DFT results

rev-vdW-DF2 predicts that the band of the Ge-Cl stretch of Cl bonded to Ge (one mode per cell) at the reacting site before the step Cl* + H* → HCl(g) (at neighbouring atoms of two dimers in one row (Ge-Cl and Ge-H)) on otherwise clean Si(001)-(2×1) surface (simulation cell of 2.4 nm²) has an average length of the stretching bonds of 2.225 angstrom.
r²SCAN+rVV10 predicts that the band of the C-H stretch of CH2 bonded to C and N (the higher in wavenumber of 2 such; one mode per cell) at the reacting site after the step O-H* + O-Hf(NEtMe)3* → (O)2Hf(NEtMe)2* + HNEtMe (earlier: Hf(NEtMe)4 binds at O-H and loses NEtMe as HNEtMe) on amorphous SiO2 slab bearing 4.1 OH per square nanometer of surface (simulation cell of 1.5 nm²) (remark: one small patch, and a learned potential made the glass; the product may have lower forms) has an average length of the stretching bonds of 1.095 angstrom and a Cartesian spring constant between the bonded atoms along the internuclear axis of 29.1 eV/Å².